Computed values

| crystal | symmetry | theory | volume [Å³ per atom] |
|---|---|---|---|
| Co$_2$Ni$_2$GeSi$_3$ | No. 6 | GFN1-xTB (tight binding) | 13.0 |